LAK run on CdK2GeSe4 in #82 finished: mean electron mass = 0.30 m_e
TASK run on LuLiO2 in #141, ε_biax = +0.75% in the (110) plane finished: mean electron mass = 0.48 m_e